DFT results

HSE06 + Boltzmann transport with a constant relaxation time gives orthorhombic V2B3 in No. 63 (relaxed using the r2SCAN functional, c the shortest axis and b the longest) (remark: the same calculation in r2SCAN missed its lab check on Hall coefficients for a constant mean free path; the mean Hall coefficient's sign depends on the scattering that is assumed) an ordinary Hall coefficient for B ∥ a and ωcτ ≪ 1 at 295 K (RH < 0 for electrons) of -0.417 ×10⁻¹⁰ m³/C, an ordinary Hall coefficient for B ∥ b and ωcτ ≪ 1 at 295 K (RH < 0 for electrons) of 0.060 ×10⁻¹⁰ m³/C, a normal Hall coefficient at 295 K in a weak magnetic field parallel to c (negative for n-type conduction) of -0.589 ×10⁻¹⁰ m³/C and an ordinary RH at 295 K (low-field limit, directional average, negative if electron-like) of -0.315 ×10⁻¹⁰ m³/C.

r²SCAN+rVV10 predicts that a free-standing HfO2 slab (parent phase: tetragonal P42/nmc, orientation: (001), cation layers: 2) (indexing cell: 3.6 × 3.6 × 5.2 Å, in-plane lattice: relaxed, reference area: as cut, surfaces: bare, symmetry: fixed) (remark: not checked against measurements; keeps its phase only while its symmetry is held) has a lower principal in-plane strain from the bulk's lattice (positive if tensile) of -8.90 %, a higher principal in-plane strain from the bulk's lattice (positive if tensile) of 9.63 % and an energy gained by relaxing the in-plane lattice of 489.9 meV per cation.

r²SCAN+rVV10//rev-vdW-DF2 predicts that CH3C(CH3)NCHC* → CH3C(CH2)NCHC* + H* on the Si-terminated NiSi2(111) surface (remark: the same calculation in rev-vdW-DF2 missed its lab check) has an activation energy (Ea) relative to the adsorbed reactant state of 0.56 eV.

HSE06 on r²SCAN geometries predicts that an In atom (bonded to 5 O; 3.96 Å from the defect) at an O vacancy holding one H (charge -1; as H on metal; the missing O was bonded to 1 In, 1 Ga and 1 Zn; nearest metals In at 1.5 Å, Ga at 1.7 Å, Zn at 1.9 Å, Zn at 3.4 Å and Zn at 3.4 Å) in underdense amorphous InGaZnO4 of density 5.24 g/cm³ (remark: such values missed their lab check, which had only other elements; a learned potential made the glass; metals trap two of the electrons, and in HSE06 such forms are almost never as stable as charge +1) has a ¹¹⁵In quadrupolar coupling constant C_Q of -174 MHz.

harmonic transition-state theory on RPBE//rev-vdW-DF2 predicts that the reaction Mo((CH3)3CN)2Cl2* + Si(CH3)3* → Mo((CH3)3CN)2Cl* + SiCl(CH3)3* on Mo(110) has a base-10 logarithm of the per-site forward rate constant in s⁻¹ at 200 °C and unit coverages of -5.1, a base-10 logarithm of the per-site forward rate constant in s⁻¹ at 300 °C and unit coverages of -1.7, a base-10 logarithm of the per-site forward rate constant in s⁻¹ at 400 °C and unit coverages of 0.7 and a common logarithm of the rate constant of the back reaction in s⁻¹ per site, at 300 °C and unit coverages of 4.7.

a collision-limit estimate on ωB97M(2)//PBE0-D3(BJ) with Lindemann falloff predicts that the gas-phase reaction CH3C(NH)NH2 → CH2C(NH)NH2 + H (remark: not checked against measurements) has a log10 of an upper bound on the rate constant in s⁻¹ at 300 °C, in 100 Pa of N2 of -20.1.

a collision-limit estimate on PBE0-D3(BJ) with Lindemann falloff predicts that the gas-phase reaction Ni(dmap)2 → Ni(CH3NCH2CH(CH3)O)(dmap) + CH3 (dmap: 1-dimethylamino-2-propoxide) (remark: not checked against measurements; a ground state's spin is unsure) has a log10 of an upper bound on the rate constant in s⁻¹ at 300 °C, in 100 Pa of N2 of -5.9.

r²SCAN+rVV10 gives the reaction O-H* + MoOCl4 → O-MoOCl3* + HCl on disordered RuO2 layer on Ru(0001), with 3.8 OH per nm² (a model of ruthenium's native oxide) (1.57 nm² periodic slab model) (remark: this method missed its lab check on barriers; its electronic state is in doubt; one patch of a glass that a learned potential made; other bonds change too) an energy of the transition state with respect to the separated reactants of -1.70 eV.

rev-vdW-DF2//r²SCAN+rVV10 predicts that the etch step HCl(g) → Cl (on 3 Rh) + H (on 3 Rh) (HCl breaking its H-Cl bond) on clean (111) surface of rhodium (in-plane supercell area: 0.99 nm2) (remark: not checked against measurements; its electronic state is in doubt; r2SCAN+rVV10's magnetism here may be an artefact) has an energy of the product relative to the separated reactants of -1.71 eV.

r2SCAN meta-GGA predicts that an In atom (bonded to 6 O; 3.65 Å from the defect) at interstitial H (charge -1; as H on metal; nearest metals Ga at 1.6 Å, Ga at 2.0 Å, Zn at 2.6 Å, Zn at 3.1 Å and In at 3.3 Å) in amorphous InGaZnO_x (In/Ga/Zn molar ratio 2/1/3) (remark: such values missed their lab check, which had only other elements; a learned potential made the glass; usually not the lowest form at this charge) has a ¹¹⁵In quadrupolar coupling constant C_Q of -127 MHz and an asymmetry parameter of the nuclear quadrupole interaction of 0.79.

RPBE on rescaled r²SCAN geometries predicts that an extra F atom in amorphous Ru50Ta50 (in one cell, at the highest saddle of the easiest endless path, with nearby atoms Ta 2.07, Ta 2.08, Ru 2.18 Å away, without zero-point energy) (remark: not checked against measurements; a saddle's energy may be too low, if the glass itself settled; for H in metallic glasses such barriers are mostly above the measured ones; a learned potential made the glass) has a permeation activation energy (per atom, referenced to gas-phase F2) of -0.18 eV and an activation energy for diffusion of 1.71 eV.

r²SCAN+rVV10 on r²SCAN geometries gives interstitial Mg in organosilicate glass (SiCOH) with a CH3/Si ratio of 2/3 (charge: +2, configurational average over supercells) (remark: not checked against measurements; the glass is a bond-switching model; a saddle is unconfirmed) a barrier for 10 Å migration out of its deepest site of 2.04 eV.

r²SCAN+rVV10 predicts that a cluster of 2 Ru atoms on Si(100)-(2×1) whose dimers each bear one NH2 group and one H atom, with the NH2 groups confined to one side of the row (lowest-energy motif found, surface reactions not excluded) (remark: this method missed its lab check; an atom lies within the surface; it reacts with the surface, and a lower structure may well be missing) has a formation energy per atom with respect to bulk metal of 1.60 eV and a mean adsorption energy per atom relative to free atoms (positive = exothermic) of 5.07 eV.

optB88-vdW//r²SCAN+rVV10 gives the reaction C5H9O2* + H* → tBuCOOH at a full inhibitor layer of pivalic acid (bound by tBuCOOH + NH2* → C5H9O2* + NH3; 3.4 per nm²) on amorphous Si3N4 with surface densities of 4.3 NH2 and 4.3 NH per nm² (1.16 nm² periodic slab model) (remark: r2SCAN+rVV10 missed its lab check on layers' densities and losses; a higher saddle may lie on the way; its edge-sharing tetrahedra may be unusually reactive; one patch of a glass that a learned potential made; the slab has a lower form) an activation energy barrier of 2.94 eV.

ωB97X-D3(BJ) predicts that gaseous AuH⁺ (doublet, cation of: gold monohydride) has an Au–H interatomic distance of 1.538 angstrom.

PBEsol (partly with r²SCAN force constants) + T-matrix gives the point defect Bi_{Si} in 3C-silicon carbide (q = +1) (remark: not checked against measurements; the defect's scattering is probably a little low; a weak resonance can come from the cell's size; from a small supercell, whose images affect the defect strongly) a phonon-scattering resonance frequency f_res of 3.4 THz.

PBEsol (partly with r²SCAN force constants) + T-matrix and Boltzmann transport gives the point defect Ti_{i} in cubic diamond (carbon) (zero net charge) (remark: the same calculation in r2SCAN missed its lab check; from a small supercell, whose images affect the defect strongly) a defect concentration for a 10% reduction in lattice thermal conductivity at 300 K of 1.1e+18 per cm³ and a defect concentration for a 50% reduction in lattice thermal conductivity at 300 K of 1.5e+19 per cm³.

CCSD(T)//ωB97X-D3(BJ) predicts that the gas-phase dissociative electron attachment e⁻ + Mg(tBu)Cl → Mg(tBu)⁻ + Cl (remark: not checked against measurements) has an Eth (thermochemical, 0 K) of 3.76 eV.

r²SCAN-D4//PBE0-D3(BJ) gives the gas-phase reaction NbCl5 + H2 → NbHCl4 + HCl (remark: not checked against measurements) a reaction enthalpy ΔHr at T = 298 K of 108.2 kJ/mol.

ωB97X-D3(BJ) gives the gas-phase reaction Ti(N(CH3)2)4 + cyclo[CH2SiH2CH2SiH2] → Ti(CH2SiH2CH2SiH2N(CH3)2)(N(CH3)2)3 (second reactant: a molecular model of a carbosilane ring of two Si; surface modeled: a low-k organosilicate) a distance between the Ti and N atoms of the reacting bond in the first reactant of 1.90 angstrom, a Mayer bond order (MBO) of the reactive Ti–N bond in the first reactant of 0.96, a Hirshfeld charge of Ti in the first reactant of 0.51 e, a length of the silicon–carbon bond that reacts in the second reactant of 1.89 angstrom, a Mayer bond index for the Si-C bond that reacts in the second reactant of 1.03 and a q(Si) (Hirshfeld, reacting atom of reactant 2) of 0.34 e.

r²SCAN+rVV10 gives the reaction Mg* + 2 F* + H2(g) → Mg vacancy + MgHF(g) + HF(g) at a top Mg atom (originally bonded to 5 F) on MgF2 (110) (in-plane supercell area: 1.58 nm2) (remark: this method missed its lab check on which materials etch) a total reaction energy per atom removed of 7.88 eV.

B2GP-PLYP-D3(BJ)//ωB97X-D3(BJ) predicts that the gas-phase ion-pair formation e⁻ + MoCpCl2 → MoCl2⁻ + Cp⁺ + e⁻ (remark: not checked against measurements) has an Eth (thermochemical, 0 K) of 9.78 eV.

LAK on r²SCAN geometries predicts that heavily nitrogen-doped 4H-SiC (P6_3mc) with 1.56% silicon-site substitution (7.6×10²⁰ cm⁻³) (neutral dopants periodically arranged on quasi-cubic sites (4 C neighbors, Cs symmetry), undoped lattice constants from r2SCAN, SOC omitted) (remark: not checked against measurements; another form is close in energy, and other methods may prefer it; the valence band edge is ill-defined) has a calculated mean energy of the second-lowest minority-spin impurity band in the gap (above the valence band edge) of 2.32 eV, a calculated bottom of the second-lowest minority-spin impurity band in the gap (above the valence band edge) of 2.10 eV, a calculated top of the second-lowest minority-spin impurity band in the gap (above the valence band edge) of 2.42 eV, a filling of the second-lowest minority-spin impurity band in the gap of 0.0 %, a share on N of the second-lowest minority-spin impurity band in the gap of 26 % and a share of the second-lowest minority-spin intragap impurity band carried by the host atoms adjacent to the N dopant of 33 %.

B2GP-PLYP-D3(BJ)//ωB97X-D3(BJ) predicts that the gas-phase dissociative ionization e⁻ + TaCl3(NMe2) → TaCl2(NMe2) + Cl⁺ + 2 e⁻ (remark: not checked against measurements; a ground state's spin is unsure) has an Eth (thermochemical, 0 K) of 17.54 eV.